First-principles data

## orthorhombic ordered Mo₀.₂₅W₀.₇₅O₂F₂ (space group Imm2)
r²SCAN+rVV10 results
mean interatomic distance between molybdenum and its 6 nearest neighbouring atoms: 1.912 angstrom

## monoclinic ordered Cd₀.₃₇₅Zn₀.₆₂₅S₀.₆₂₅Se₀.₃₇₅ (space group Pm), bismuth incorporated on the selenium sublattice (next to 3 Cd and 1 Zn), 1 in every 6 substituted
MACE-MPA-0 (machine-learned potential) results
substitutional energy: 2.3 eV